DFT results

Formula & Method & Density of states within about 0.4 eV of the Fermi energy [states/eV per atom] \\
\hline
omega-Ti & GGA-PBEsol & 1.145 \\